{"compound": "tetragonal Si5 Sn1", "space_group": "#119", "system": "neutral Sn-site vacancy (VSn), 30-atom cell", "method": "DFT (PBEsol)", "mean outward shift of the defect site's first shell of neighbours [Å]": -0.502, "largest shift of a host atom [Å]": 0.635}
{"compound": "Ti2TaNbRu4", "space_group": "P4/mmm", "system": "neutral Nb-on-Ru antisite, 32-atom cell", "method": "DFT (PBE)", "mean outward shift of the defect site's first shell of neighbours [Å]": -0.005, "largest shift of a host atom [Å]": 0.039}
{"compound": "Heusler LiPd2Ge", "space_group": "Fm-3m", "system": "neutral Ge-on-Pd antisite, 32-atom cell", "method": "DFT (PBEsol)", "mean outward shift of the defect site's first shell of neighbours [Å]": 0.020, "largest shift of a host atom [Å]": 0.054}
{"compound": "PbF4", "space_group": "I4/mmm", "system": "neutral F vacancy (1-fold site), 25-atom cell", "method": "PBE+D3(BJ)", "mean outward shift of the defect site's first shell of neighbours [Å]": 0.486, "largest shift of a host atom [Å]": 0.563}
{"compound": "AlB2-type CrB2", "space_group": "P6/mmm", "system": "neutral B vacancy, 24-atom cell", "method": "DFT (PBEsol)", "mean outward shift of the defect site's first shell of neighbours [Å]": -0.058, "largest shift of a host atom [Å]": 0.058}
{"compound": "tetragonal ordered Ge0.25Si0.75", "space_group": "#115", "system": "neutral Ge-site vacancy (VGe), 64-atom cell", "method": "DFT (PBEsol)", "mean outward shift of the defect site's first shell of neighbours [Å]": -0.385, "largest shift of a host atom [Å]": 0.462}
{"compound": "monoclinic Mg1 O2 Sn1", "space_group": "#6", "system": "neutral O-site vacancy (VO) (site 5 of 6), 24-atom cell", "method": "rev-vdW-DF2", "mean outward shift of the defect site's first shell of neighbours [Å]": 0.001, "largest shift of a host atom [Å]": 0.479}
{"compound": "hexagonal Fe1 In2 Mn1 O6", "space_group": "#187", "system": "neutral O-site vacancy (VO) (next to 3 Fe), 30-atom cell", "method": "DFT (PBEsol)", "mean outward shift of the defect site's first shell of neighbours [Å]": 0.280, "largest shift of a host atom [Å]": 0.280}
{"compound": "VFeCoSi", "space_group": "F-43m", "system": "neutral Co-on-V antisite, 32-atom cell", "method": "DFT (PBE)", "mean outward shift of the defect site's first shell of neighbours [Å]": 0.016, "largest shift of a host atom [Å]": 0.020}
{"compound": "trigonal ordered Sn0.5Si0.5C", "space_group": "#156", "system": "neutral Sn-on-Si antisite defect (SnSi) (site 3 of 3), 36-atom cell", "method": "DFT (PBEsol)", "mean outward shift of the defect site's first shell of neighbours [Å]": 0.200, "largest shift of a host atom [Å]": 0.210}
{"compound": "Cu3In2AlO6", "space_group": "C2/m", "system": "neutral O vacancy (next to 2 Al, 1 Cu and 1 In), 36-atom cell", "method": "DFT (PBEsol)", "mean outward shift of the defect site's first shell of neighbours [Å]": -0.068, "largest shift of a host atom [Å]": 0.682}
{"compound": "cubic ordered Nb3Al0.5Ga0.5", "space_group": "#200", "system": "neutral Al-on-Nb antisite defect (AlNb), 32-atom cell", "method": "DFT (r2SCAN)", "mean outward shift of the defect site's first shell of neighbours [Å]": 0.022, "largest shift of a host atom [Å]": 0.116}
{"compound": "trigonal Se4 Sn1 Ti1", "space_group": "#156", "system": "neutral Sn-site vacancy (VSn), 24-atom cell", "method": "PBE+D3(BJ)", "mean outward shift of the defect site's first shell of neighbours [Å]": -0.218, "largest shift of a host atom [Å]": 1.247}
{"compound": "tetragonal Nb1 Ru6 Ti5", "space_group": "#139", "system": "neutral Ti-site vacancy (VTi) (site 2 of 3), 24-atom cell", "method": "DFT (r2SCAN)", "mean outward shift of the defect site's first shell of neighbours [Å]": 0.014, "largest shift of a host atom [Å]": 0.118}
{"compound": "monoclinic Al1 B3 N4", "space_group": "#6", "system": "neutral B-site vacancy (VB) (site 1 of 3), 32-atom cell", "method": "rev-vdW-DF2", "mean outward shift of the defect site's first shell of neighbours [Å]": 0.206, "largest shift of a host atom [Å]": 0.492}
{"compound": "monoclinic Ge5 Si1", "space_group": "#8", "system": "neutral Si-site vacancy (VSi), under +1% of biaxial strain in the (001) plane, 30-atom cell", "method": "DFT (PBEsol)", "mean outward shift of the defect site's first shell of neighbours [Å]": -0.350, "largest shift of a host atom [Å]": 0.382}
{"compound": "tetragonal In1 N4 Sc2 Y1", "space_group": "#99", "system": "neutral In-site vacancy (VIn), 32-atom cell", "method": "DFT (PBE)", "mean outward shift of the defect site's first shell of neighbours [Å]": 0.126, "largest shift of a host atom [Å]": 0.146}
{"compound": "monoclinic magnesium titanate", "space_group": "#12", "system": "neutral O-site vacancy (VO) (5-fold site), 30-atom cell", "method": "DFT (r2SCAN)", "mean outward shift of the defect site's first shell of neighbours [Å]": 0.058, "largest shift of a host atom [Å]": 0.073}
{"compound": "Zr3O", "space_group": "P6322", "system": "neutral Zr vacancy, 24-atom cell", "method": "DFT (PBEsol)", "mean outward shift of the defect site's first shell of neighbours [Å]": 0.105, "largest shift of a host atom [Å]": 0.126}
{"compound": "rhombohedral Au5 Sn1", "space_group": "#155", "system": "neutral Au-site vacancy (VAu) (next to 10 Au and 2 Sn), 24-atom cell", "method": "DFT (PBE)", "mean outward shift of the defect site's first shell of neighbours [Å]": -0.058, "largest shift of a host atom [Å]": 0.116}
{"compound": "cubic ordered ZnTe0.25Se0.75", "space_group": "#215", "system": "neutral Zn-on-Se antisite defect (ZnSe), 32-atom cell", "method": "DFT (PBE)", "remark": "doubtful: the result may have an error that comes from the set-up or the analysis", "mean outward shift of the defect site's first shell of neighbours [Å]": -0.069}
{"compound": "monoclinic Co3 Ni1 Si8", "space_group": "#12", "system": "neutral Co-site vacancy (VCo) (site 2 of 2), 36-atom cell", "method": "DFT (PBEsol)", "mean outward shift of the defect site's first shell of neighbours [Å]": -0.057, "largest shift of a host atom [Å]": 0.062}
{"compound": "monoclinic Al1 As1 Ga1 In1 Sb2", "space_group": "#6", "system": "neutral As-on-Sb antisite defect (AsSb) (site 2 of 4), 24-atom cell", "method": "DFT (r2SCAN)", "mean outward shift of the defect site's first shell of neighbours [Å]": -0.121, "largest shift of a host atom [Å]": 0.146}
{"compound": "trigonal ordered Cd0.75Zn0.25S0.5Se0.5", "space_group": "#156", "system": "neutral Se-site vacancy (VSe) (next to 4 Cd), 32-atom cell", "method": "DFT (r2SCAN)", "mean outward shift of the defect site's first shell of neighbours [Å]": -0.248, "largest shift of a host atom [Å]": 0.583}